At the DFT (r2SCAN) level, Zr5Tl2C3 (R-3m) shows an E_f of -0.8 eV/atom.